BaTm₂ZnO₅ [Pnma] / r²SCAN / vibrational free energy (50 K): 52 meV/atom / vibrational free energy (100 K): 50 meV/atom / vibrational free energy (200 K): 37 meV/atom / vibrational free energy (298 K): 16 meV/atom / vibrational free energy (600 K): -87 meV/atom / vibrational free energy (1000 K): -281 meV/atom
MgPd₂ [Pnma] / r²SCAN / vibrational free energy (50 K): 30 meV/atom / vibrational free energy (100 K): 26 meV/atom / vibrational free energy (200 K): 7 meV/atom / vibrational free energy (298 K): -23 meV/atom / vibrational free energy (600 K): -159 meV/atom / vibrational free energy (1000 K): -399 meV/atom
Ba₃MnSb₂O₆ [P3̄m1] / r²SCAN+U / vibrational free energy (50 K): 41 meV/atom / vibrational free energy (100 K): 38 meV/atom / vibrational free energy (200 K): 21 meV/atom / vibrational free energy (298 K): -5 meV/atom / vibrational free energy (600 K): -127 meV/atom / vibrational free energy (1000 K): -347 meV/atom
Li₃AmSb₂ [P3̄m1] / r²SCAN / vibrational free energy (50 K): 34 meV/atom / vibrational free energy (100 K): 30 meV/atom / vibrational free energy (200 K): 10 meV/atom / vibrational free energy (298 K): -21 meV/atom / vibrational free energy (600 K): -156 meV/atom / vibrational free energy (1000 K): -393 meV/atom
SrCaCu₂F₈ [I4̄] / r²SCAN / vibrational free energy (50 K): 45 meV/atom / vibrational free energy (100 K): 43 meV/atom / vibrational free energy (200 K): 28 meV/atom / vibrational free energy (298 K): 5 meV/atom / vibrational free energy (600 K): -107 meV/atom / vibrational free energy (1000 K): -314 meV/atom
CaPdAsO6 [P312] / r²SCAN / vibrational free energy (50 K): 71 meV/atom / vibrational free energy (100 K): 70 meV/atom / vibrational free energy (200 K): 62 meV/atom / vibrational free energy (298 K): 48 meV/atom / vibrational free energy (600 K): -32 meV/atom / vibrational free energy (1000 K): -193 meV/atom
SrMgIn₃ [I4̄m2] / r²SCAN / vibrational free energy (50 K): 20 meV/atom / vibrational free energy (100 K): 13 meV/atom / vibrational free energy (200 K): -15 meV/atom / vibrational free energy (298 K): -55 meV/atom / vibrational free energy (600 K): -222 meV/atom / vibrational free energy (1000 K): -502 meV/atom
B82-Zr₂Al [P6₃/mmc] / r²SCAN / vibrational free energy (50 K): 34 meV/atom / vibrational free energy (100 K): 30 meV/atom / vibrational free energy (200 K): 13 meV/atom / vibrational free energy (298 K): -15 meV/atom / vibrational free energy (600 K): -143 meV/atom / vibrational free energy (1000 K): -371 meV/atom
AgMgGaSe3 [Cm] / r²SCAN+rVV10 / vibrational free energy (50 K): 28 meV/atom / vibrational free energy (100 K): 22 meV/atom / vibrational free energy (200 K): -2 meV/atom / vibrational free energy (298 K): -36 meV/atom / vibrational free energy (600 K): -185 meV/atom / vibrational free energy (1000 K): -442 meV/atom
Na₂CaVO(PO₄)₂ [Pnma] / r²SCAN+U / vibrational free energy (50 K): 83 meV/atom / vibrational free energy (100 K): 82 meV/atom / vibrational free energy (200 K): 74 meV/atom / vibrational free energy (298 K): 60 meV/atom / vibrational free energy (600 K): -18 meV/atom / vibrational free energy (1000 K): -174 meV/atom
Cu₂In₂TeS₃ [C2] / r²SCAN / vibrational free energy (50 K): 30 meV/atom / vibrational free energy (100 K): 25 meV/atom / vibrational free energy (200 K): 4 meV/atom / vibrational free energy (298 K): -29 meV/atom / vibrational free energy (600 K): -170 meV/atom / vibrational free energy (1000 K): -417 meV/atom
Na₃BiMg₂O₆ [C2/m] / r²SCAN / vibrational free energy (50 K): 60 meV/atom / vibrational free energy (100 K): 59 meV/atom / vibrational free energy (200 K): 51 meV/atom / vibrational free energy (298 K): 35 meV/atom / vibrational free energy (600 K): -50 meV/atom / vibrational free energy (1000 K): -221 meV/atom
IrAl₃ [P6₃/mmc] / r²SCAN / vibrational free energy (50 K): 46 meV/atom / vibrational free energy (100 K): 43 meV/atom / vibrational free energy (200 K): 30 meV/atom / vibrational free energy (298 K): 8 meV/atom / vibrational free energy (600 K): -101 meV/atom / vibrational free energy (1000 K): -303 meV/atom
Zn₂GaV₃O₈ [R3̄] / r²SCAN+U / vibrational free energy (50 K): 70 meV/atom / vibrational free energy (100 K): 69 meV/atom / vibrational free energy (200 K): 62 meV/atom / vibrational free energy (298 K): 49 meV/atom / vibrational free energy (600 K): -29 meV/atom / vibrational free energy (1000 K): -187 meV/atom
GeTe₂F₁₂ [Pnnm] / r²SCAN+rVV10 / vibrational free energy (50 K): 55 meV/atom / vibrational free energy (100 K): 52 meV/atom / vibrational free energy (200 K): 38 meV/atom / vibrational free energy (298 K): 15 meV/atom / vibrational free energy (600 K): -92 meV/atom / vibrational free energy (1000 K): -291 meV/atom
La3Au3Sb4 [I-43d] / r²SCAN+rVV10 / vibrational free energy (50 K): 18 meV/atom / vibrational free energy (100 K): 10 meV/atom / vibrational free energy (200 K): -19 meV/atom / vibrational free energy (298 K): -60 meV/atom / vibrational free energy (600 K): -230 meV/atom / vibrational free energy (1000 K): -515 meV/atom
ZnAs2O4 [P21/c] / r²SCAN+rVV10 / vibrational free energy (50 K): 64 meV/atom / vibrational free energy (100 K): 62 meV/atom / vibrational free energy (200 K): 50 meV/atom / vibrational free energy (298 K): 31 meV/atom / vibrational free energy (600 K): -65 meV/atom / vibrational free energy (1000 K): -247 meV/atom
Ba₂Ge₂Se₅ [Pnma] / r²SCAN+rVV10 / vibrational free energy (50 K): 22 meV/atom / vibrational free energy (100 K): 15 meV/atom / vibrational free energy (200 K): -11 meV/atom / vibrational free energy (298 K): -49 meV/atom / vibrational free energy (600 K): -210 meV/atom / vibrational free energy (1000 K): -484 meV/atom
alpha-hafnium nitride bromide / r²SCAN+rVV10 / vibrational free energy (50 K): 51 meV/atom / vibrational free energy (100 K): 47 meV/atom / vibrational free energy (200 K): 30 meV/atom / vibrational free energy (298 K): 4 meV/atom / vibrational free energy (600 K): -113 meV/atom / vibrational free energy (1000 K): -326 meV/atom
chalcopyrite CuBSe₂ / r²SCAN / vibrational free energy (50 K): 48 meV/atom / vibrational free energy (100 K): 45 meV/atom / vibrational free energy (200 K): 31 meV/atom / vibrational free energy (298 K): 7 meV/atom / vibrational free energy (600 K): -105 meV/atom / vibrational free energy (1000 K): -311 meV/atom
Cs2HgPb [Cmcm] / r²SCAN / vibrational free energy (50 K): 4 meV/atom / vibrational free energy (100 K): -12 meV/atom / vibrational free energy (200 K): -61 meV/atom / vibrational free energy (298 K): -122 meV/atom / vibrational free energy (600 K): -355 meV/atom / vibrational free energy (1000 K): -724 meV/atom
CaCoP₄O₁₂ [C2/c] / r²SCAN+U / vibrational free energy (50 K): 96 meV/atom / vibrational free energy (100 K): 95 meV/atom / vibrational free energy (200 K): 87 meV/atom / vibrational free energy (298 K): 73 meV/atom / vibrational free energy (600 K): 1 meV/atom / vibrational free energy (1000 K): -146 meV/atom
Ca₂LaInSe₄ [P2/m] / r²SCAN+rVV10 / vibrational free energy (50 K): 21 meV/atom / vibrational free energy (100 K): 15 meV/atom / vibrational free energy (200 K): -10 meV/atom / vibrational free energy (298 K): -47 meV/atom / vibrational free energy (600 K): -206 meV/atom / vibrational free energy (1000 K): -476 meV/atom
chalcopyrite cadmium germanium arsenide [I4̄2d] / r²SCAN+rVV10 / vibrational free energy (50 K): 29 meV/atom / vibrational free energy (100 K): 23 meV/atom / vibrational free energy (200 K): 1 meV/atom / vibrational free energy (298 K): -32 meV/atom / vibrational free energy (600 K): -176 meV/atom / vibrational free energy (1000 K): -426 meV/atom